B2FeIrSc in I-4m2 by DFT-HSE06 → transverse speed of sound in a polycrystal 3.836 km/s, elastic Debye temperature 561.2 K
Ca3Li2Mg2P4 in P-3m1 by DFT-PBEsol → transverse speed of sound in a polycrystal 4.327 km/s, elastic Debye temperature 525.0 K
Cu2Ga3NiSc2Zr in Cm by SevenNet-0 (machine-learned potential) → transverse speed of sound in a polycrystal 1.642 km/s, elastic Debye temperature 219.0 K
AlLiScSn in Pmmm, in the unit cell of ScAgAlSn by DFT-HSE06 → transverse speed of sound in a polycrystal 3.424 km/s, elastic Debye temperature 416.6 K
GdPt3Ge in P4mm, on the lattice of ScPt3Ge by DFT-PBEsol → transverse speed of sound in a polycrystal 2.105 km/s, elastic Debye temperature 268.1 K
GaLaY3Zn3 in R-3m, ordered, space group R-3m, 50% unlike pairs by SevenNet-0 (machine-learned potential) → transverse speed of sound in a polycrystal 1.751 km/s, elastic Debye temperature 203.7 K
GePtSi in Imma by MACE-MPA-0 (machine-learned potential) → transverse speed of sound in a polycrystal 1.825 km/s, elastic Debye temperature 236.4 K
Ta8Ni3Pt in I4/m by PET-OMat-S (machine-learned potential) → transverse speed of sound in a polycrystal 2.250 km/s, elastic Debye temperature 297.2 K